Computed values

LAK on r2SCAN geometries gives In2O3 in the Ia-3 structure with 1.56% substitution of In by Ti (4.8×10²⁰ cm⁻³) (uncharged dopants in a regular array, each next to 6 oxygen atoms, r2SCAN lattice as before doping, point symmetry 2 at the dopant, SOC ignored) (remark: not checked against measurements; another form is close in energy, and other methods may prefer it) a doped-to-undoped band velocity ratio at the Fermi surface, corrected for supercell band folding of 0.97, an unfolded spectral weight at the Fermi level of 97 %, a Ti-derived fraction of the band at the Fermi level EF of 0.9 % and a percentage contribution of the replaced atom to the undoped band at the Fermi level of 0.9 %.